Computed values

When cubic lanthanum oxyfluoride (F-43m) (wavelength: 1064) is calculated with at 1064 nm, r2SCAN carried to HSE06's gap by Miller's rule, the maximum phase-matched effective nonlinear coefficient at 1064 nm is 0.00 pm/V, the phase-matched second-harmonic figure of merit d_eff²/n³ at a fundamental wavelength of 1064 nm is 0.00 pm²/V², the orientationally averaged second-order non-linear coefficient d for a 1064 nm pump is 4.38 pm/V and the largest nonlinear optical coefficient d at 1064 nm with all waves polarised in the same direction is 5.99 pm/V.